Calculated properties

Calculations on La1 Lu1 N4 O2 Ta2 (Fmm2) with GGA-PBEsol (remark: doubtful: the cell and its end members may not have kept one structure) yield an energy of mixing from LaTaN2O and LuTaN2O in the Fmmm structure of 0.569 meV/atom.